First-principles data

Q: What does GGA-PBE give for the (10-10) facet of hexagonal gallium phosphide (6.7 Å film)?
A: The E_vac − E_VBM is 5.3 eV.
In experiments on GaP (F-43m), the ionisation energy is 5.83 eV (photothreshold).

Task: estimate the r²SCAN result for the (110) facet of titanium dioxide (anatase) (6.7 Å film).
Answer: E_vac − E_VBM 6.8 eV
Measurements on TiO2 (anatase, I41/amd) find an ionisation energy of 7.3 eV (valence band maximum relative to vacuum).

Q: What does revPBE+D3(BJ) give for the (110) facet of SnSeS (space group No. 74) (8.0 Å film)?
A: The E_vac − E_VBM is 5.7 eV.

Task: estimate the r²SCAN result for the (100) facet of Al5P2As3 (space group No. 119) (7.9 Å film).
Answer: E_vac − E_VBM 5.7 eV

Task: estimate the GGA-PBE result for the (010) facet of In2ScAlN4 (space group No. 8) (8.6 Å film).
Answer: E_vac − E_VBM 4.8 eV

Task: estimate the optB88-vdW result for the (001) facet of WTiO4 (space group No. 14) (9.9 Å film).
Answer: E_vac − E_VBM 5.3 eV

Task: estimate the r²SCAN+rVV10 result for the (110) surface of zinc-blende InSb (space group F-43m) (6.9 Å film).
Answer: E_vac − E_VBM 4.8 eV
As measured, the (110) surface of InSb (F-43m) has an ionisation energy of 4.77 eV (single crystal, (110) face, 300 K, p-type, 5e14 cm-3, photoelectric emission).

Q: What does rSCAN give for the (11-20) facet of B2NP (space group No. 160) (8.6 Å film)?
A: The E_vac − E_VBM is 5.1 eV.

Task: estimate the PBE+D3(BJ) result for the (11-20) facet of Ga3As2Sb (space group No. 156) (8.3 Å film).
Answer: E_vac − E_VBM 4.8 eV

Task: estimate the rSCAN result for the (11-20) facet of Si2GeSn (space group No. 160) (8.2 Å film, hydrogen-capped).
Answer: E_vac − E_VBM 4.8 eV

Q: What does HSE06@PBE give for a sheet of HfZrS2Se2 (space group No. 8) (1 layer)?
A: The E_vac − E_VBM is 6.2 eV.

Q: What does optB88-vdW give for a (11-20) film of AlBN2 (about 7 Å thick ({110} on the underlying cubic axes))?
A: The E_vac − E_VBM is 5.1 eV.